Task: estimate the r2SCAN result for S on O's site next to interstitial Cu in α-quartz SiO2 (P3221) (charge +1) (remark: such values missed their lab check).
Answer: O 1s XPS binding energy shift from the pristine host (initial-state approximation, one atom 2.5 Å away from the defect center) 1.45 eV, oxygen 1s initial-state core-level shift (CLS) in binding energy with respect to the pristine crystal, for the one atom with the lower value among 2 inequivalent types 2.8 Å from the center of the defect 0.90 eV, initial-state O 1s core-level binding energy shift relative to the pristine crystal for an atom 2.8 Å from the defect center (higher value of 2 inequivalent site types at that distance) 1.39 eV, O 1s XPS binding energy shift from the pristine host (initial-state approximation, one atom 2.9 Å away from the defect center) 1.93 eV, O 1s XPS binding energy shift from the pristine host (initial-state approximation, one atom 3.0 Å away from the defect center) 1.00 eV and O 1s XPS binding energy shift from the pristine host (initial-state approximation, one atom 3.2 Å away from the defect center) 1.12 eV